{"formula": "tetragonal Ti₅In₂Bi", "sg": "I4/mmm, No. 139", "case": "(100) facet, 10.4-Å-thick slab", "xc": "DFT-PBEsol", "work function Φ [eV]": 4.07}
{"formula": "tetragonal Pt₅NiGeSi₂", "sg": "I4̄m2, No. 119", "case": "(100) facet, 3.9-Å-thick slab", "xc": "DFT-PBEsol", "work function Φ [eV]": 4.99}
{"formula": "rhombohedral YNi₂CuGa₄", "sg": "R3̄m, No. 166", "case": "(101̄0) facet, 3.5-Å-thick slab", "xc": "N12", "remark": "doubtful: the cells may differ in a second way, such as a distortion that only some of them made, so their differences needn't come from the stated change", "work function Φ [eV]": 3.86}
{"formula": "rhombohedral Sc₄RhAu₂Ag", "sg": "R3̄m, No. 166", "case": "(101̄0) facet, 5.4-Å-thick slab", "xc": "DFT-PBEsol", "work function Φ [eV]": 3.45}
{"formula": "rhombohedral LuLaO₂", "sg": "R3̄m, No. 166", "case": "(112̄0) facet, 5.1-Å-thick slab", "xc": "DFT-PBEsol", "work function Φ [eV]": 2.96}
{"formula": "monoclinic CoNi₄Cu₅", "sg": "C2/m, No. 12", "case": "(110) facet, 10.1-Å-thick slab", "xc": "HISS", "remark": "doubtful", "work function Φ [eV]": 4.18}
{"formula": "tetragonal LaRh₄Sn₆", "sg": "I4̄2m, No. 121", "case": "(001) facet, 4.8-Å-thick slab", "xc": "DFT-r2SCAN", "work function Φ [eV]": 4.57}
{"formula": "Zr₄CSb₂As", "case": "(112̄0) surface slab, about 7 Å thick, with bismuth in place of the outermost antimony", "xc": "DFT (LDA)", "work function Φ [eV]": 3.95}
{"formula": "L10 NbIr", "case": "(101) facet, 6.9-Å-thick slab", "xc": "MS-B86bl", "remark": "doubtful: the cells may differ in a second way, such as a distortion that only some of them made, so their differences needn't come from the stated change", "work function Φ [eV]": 4.28}
{"formula": "tetragonal Pt₄Cu₃Sn", "sg": "I4/mmm, No. 139", "case": "(100) facet, 10.0-Å-thick slab", "xc": "DFT-HSE06", "work function Φ [eV]": 4.85}
{"formula": "monoclinic Sc₃Zn₄Al₂", "sg": "C2/m, No. 12", "case": "(110) facet, 7.7-Å-thick slab", "xc": "DFT-PBEsol", "work function Φ [eV]": 4.12}
{"formula": "NbO", "case": "(110) film, about 10 Å thick, with Ta for the outermost Nb", "xc": "DFT (LDA)", "work function Φ [eV]": 3.76}